At the r²SCAN+U ΔSCF, scaled to measurement level, rhombohedral B2 O6 Sr3 (R3̄c, rhombohedral) shows an E_abs(Ce³⁺, lowest 4f→5d) of 3.48 eV and an E_em(Ce³⁺, 5d → 4f) of 3.09 eV.